Within ωB97X-D3(BJ), the transition state of the gas-phase silylation NbI5 + SiH2Cl2 → Nb(SiHCl2)I4 + HI (singlet path) is found to have a length of the breaking Nb–I bond of 3.38 angstrom, a bond order (Mayer) of the Nb–I bond undergoing cleavage of 0.41, a length of the breaking H–Si bond of 1.89 angstrom, a bond order (Mayer) of the H–Si bond undergoing cleavage of 0.13, a forming Nb–Si bond length of 2.65 angstrom and a forming-bond Nb-Si Mayer BO of 0.78.